First-principles data

VTeS (space group P2/m), spins alternating (001) planes / HISS (remark: doubtful: the cells may be in different spin or electronic states, so their differences needn't come from the stated change) / density of states within about 0.4 eV of the Fermi level: 0.180 states/eV per atom / largest spin moment on one atom: 1.799 μB
As$_2$Sb$_2$TaZr$_3$ (space group P$\bar{6}$m2) / GGA-PBEsol / density of states within about 0.4 eV of the Fermi level: 0.393 states/eV per atom
Ag2CuSnTe4 (space group C2) / r²SCAN / density of states within about 0.4 eV of the Fermi level: 0.471 states/eV per atom / energy relative to the I-42m order: -8.064 meV/atom
CrN$_4$NbTi$_2$ (space group Cm), parallel magnetic moments / GGA-PBEsol / density of states within about 0.4 eV of the Fermi level: 0.441 states/eV per atom / spin polarisation near the Fermi level: 1.47 % / largest spin moment on one atom: 1.785 μB
Ta2WVS8 (space group P3m1) / rev-vdW-DF2 (remark: doubtful) / density of states within about 0.4 eV of the Fermi level: 0.459 states/eV per atom / spin polarisation near the Fermi level: -8.95 %
CoGeRuZr (space group P4$_2$/mmc) / r²SCAN / density of states within about 0.4 eV of the Fermi level: 0.239 states/eV per atom / spin polarisation near the Fermi level: 86.01 % / largest spin moment on one atom: 1.219 μB / energy relative to the F-43m order: -19.03 meV/atom
MnRuTa$_4$ (space group Pmmn) / r²SCAN / density of states within about 0.4 eV of the Fermi level: 0.507 states/eV per atom
Ca$_3$Mn$_2$N$_4$ (space group C2/m), ferromagnetically ordered / r²SCAN / density of states within about 0.4 eV of the Fermi level: 0.447 states/eV per atom / spin polarisation near the Fermi level: 6.08 % / largest spin moment on one atom: 1.137 μB
AgAuAl (space group Amm2) / GGA-PBEsol / density of states within about 0.4 eV of the Fermi level: 0.245 states/eV per atom / energy relative to the Fmm2 order: 7.391 meV/atom
MnNi$_2$Sb (space group P4/mmm) / GGA-PBEsol / density of states within about 0.4 eV of the Fermi level: 0.708 states/eV per atom / spin polarisation near the Fermi level: 0.74 % / largest spin moment on one atom: 3.338 μB / energy relative to the Fm-3m order: 116.5 meV/atom
As$_4$Zr$_3$ (space group I$\bar{4}$3d) / HSE / density of states within about 0.4 eV of the Fermi level: 0.143 states/eV per atom
Cu$_5$Pt$_7$ (space group P3m1) / DFT-LDA / density of states within about 0.4 eV of the Fermi level: 0.805 states/eV per atom
AgAu$_3$Cu$_{10}$Mg$_2$ (space group Cm) / r²SCAN / density of states within about 0.4 eV of the Fermi level: 0.309 states/eV per atom
ordered YAuSi$_{0.25}$Ge$_{0.75}$ (space group Cm), +1.2% (010) biaxial strain / GGA-PBEsol / density of states within about 0.4 eV of the Fermi level: 0.389 states/eV per atom / energy relative to the unstrained cell: 2.814 meV/atom / mean in-plane stress, positive in tension: 1.830 GPa
ordered WTaS$_{2.5}$Te$_{1.5}$ (space group P3m1) / vdW-DF-cx / density of states within about 0.4 eV of the Fermi level: 0.455 states/eV per atom
ScB12 (space group Fm-3m), at 4.5 GPa / HSE / density of states within about 0.4 eV of the Fermi level: 0.065 states/eV per atom